Calculated properties

Crystal, Space group, System, Method, E_f [eV]
Sc3Ga2AlN6, "Cm, monoclinic", "neutral V_Ga center (site 2 of 2), 36-atom supercell, referenced to the pure elements", r²SCAN, 6.7